| formula | space group | method | result |
|---|---|---|---|
| CsCl-type SrCd | - | DFT (r2SCAN) | interband ε<sub>2</sub> at 0.5 eV 65; interband ε<sub>2</sub> at 0.75 eV 27; interband ε<sub>2</sub> at 1 eV 11; interband ε<sub>2</sub> at 1.25 eV 6.7; interband ε<sub>2</sub> at 1.5 eV 6.0; interband ε<sub>2</sub> at 2 eV 11 |
| Y4GeCBi | Cmcm | DFT (r2SCAN) | interband ε<sub>2</sub> at 0.5 eV 29; interband ε<sub>2</sub> at 0.75 eV 20; interband ε<sub>2</sub> at 1 eV 14; interband ε<sub>2</sub> at 1.25 eV 11; interband ε<sub>2</sub> at 1.5 eV 9.7; interband ε<sub>2</sub> at 2 eV 12 |
| Pd<sub>2</sub>Cu<sub>2</sub>Ag<sub>7</sub> | C2/m | DFT (r2SCAN) | interband ε<sub>2</sub> at 0.5 eV 72; interband ε<sub>2</sub> at 0.75 eV 38; interband ε<sub>2</sub> at 1 eV 17; interband ε<sub>2</sub> at 1.25 eV 12; interband ε<sub>2</sub> at 1.5 eV 11; interband ε<sub>2</sub> at 2 eV 11 |
| Sc<sub>3</sub>MgIr<sub>4</sub> | R-3m | DFT (r2SCAN) | interband ε<sub>2</sub> at 0.5 eV 44; interband ε<sub>2</sub> at 0.75 eV 15; interband ε<sub>2</sub> at 1 eV 33; interband ε<sub>2</sub> at 1.25 eV 31; interband ε<sub>2</sub> at 1.5 eV 24; interband ε<sub>2</sub> at 2 eV 13 |
| ThAsTe | P4/nmm | r²SCAN+rVV10 | interband ε<sub>2</sub> at 3 eV 11; interband ε<sub>2</sub> at 5 eV 11 |
| MnGaCr<sub>4</sub>S<sub>8</sub> | F-43m | DFT (r2SCAN) | interband ε<sub>2</sub> at 3 eV 5.5; interband ε<sub>2</sub> at 5 eV 8.6 |
| Yb<sub>2</sub>ScSbO<sub>6</sub> | P2<sub>1</sub>/c | DFT (r2SCAN) | interband ε<sub>2</sub> at 0.5 eV 19; interband ε<sub>2</sub> at 0.75 eV 8.6; interband ε<sub>2</sub> at 1 eV 1.8; interband ε<sub>2</sub> at 1.25 eV 0.22; interband ε<sub>2</sub> at 1.5 eV 1.5; interband ε<sub>2</sub> at 2 eV 2.8 |
| La<sub>2</sub>Rh<sub>2</sub>Cu | C2/c | DFT (r2SCAN) | interband ε<sub>2</sub> at 0.5 eV 48; interband ε<sub>2</sub> at 0.75 eV 35; interband ε<sub>2</sub> at 1 eV 31; interband ε<sub>2</sub> at 1.25 eV 30; interband ε<sub>2</sub> at 1.5 eV 27; interband ε<sub>2</sub> at 2 eV 21 |
| NbCoNiZn | F-43m | DFT (r2SCAN) | interband ε<sub>2</sub> at 3 eV 27; interband ε<sub>2</sub> at 5 eV 7.7 |
| bismuth arsenide | Fm-3m | r²SCAN+rVV10 | interband ε<sub>2</sub> at 0.5 eV 206; interband ε<sub>2</sub> at 0.75 eV 486; interband ε<sub>2</sub> at 1 eV 248; interband ε<sub>2</sub> at 1.25 eV 91; interband ε<sub>2</sub> at 1.5 eV 41; interband ε<sub>2</sub> at 2 eV 12 |
| Ba<sub>2</sub>BiCu<sub>2</sub>S<sub>5</sub> | C2/m | DFT (r2SCAN) | interband ε<sub>2</sub> at 0.5 eV 5.4; interband ε<sub>2</sub> at 0.75 eV 2.8; interband ε<sub>2</sub> at 1 eV 1.9; interband ε<sub>2</sub> at 1.25 eV 3.8; interband ε<sub>2</sub> at 1.5 eV 5.3; interband ε<sub>2</sub> at 2 eV 0.56 |
| HfTa2Si2 | P4/mbm | DFT (r2SCAN) | interband ε<sub>2</sub> at 0.5 eV 48; interband ε<sub>2</sub> at 0.75 eV 49; interband ε<sub>2</sub> at 1 eV 41; interband ε<sub>2</sub> at 1.25 eV 33; interband ε<sub>2</sub> at 1.5 eV 29; interband ε<sub>2</sub> at 2 eV 24 |
| Nd<sub>2</sub>BiN | P4/nmm | r²SCAN+rVV10 | interband ε<sub>2</sub> at 0.5 eV 11; interband ε<sub>2</sub> at 0.75 eV 9.3; interband ε<sub>2</sub> at 1 eV 9.7; interband ε<sub>2</sub> at 1.25 eV 9.2; interband ε<sub>2</sub> at 1.5 eV 8.6; interband ε<sub>2</sub> at 2 eV 9.0 |
| YAuIn<sub>3</sub> | I4mm | DFT (r2SCAN) | interband ε<sub>2</sub> at 0.5 eV 40; interband ε<sub>2</sub> at 0.75 eV 51; interband ε<sub>2</sub> at 1 eV 38; interband ε<sub>2</sub> at 1.25 eV 30; interband ε<sub>2</sub> at 1.5 eV 37; interband ε<sub>2</sub> at 2 eV 28 |
| Mg<sub>6</sub>CuZn | I4/mmm | DFT (r2SCAN) | interband ε<sub>2</sub> at 0.5 eV 53; interband ε<sub>2</sub> at 0.75 eV 45; interband ε<sub>2</sub> at 1 eV 70; interband ε<sub>2</sub> at 1.25 eV 31; interband ε<sub>2</sub> at 1.5 eV 36; interband ε<sub>2</sub> at 2 eV 14 |
| τ-Zr<sub>2</sub>Co<sub>21</sub>B<sub>6</sub> | - | DFT (r2SCAN) | interband ε<sub>2</sub> at 3 eV 17; interband ε<sub>2</sub> at 5 eV 8.3 |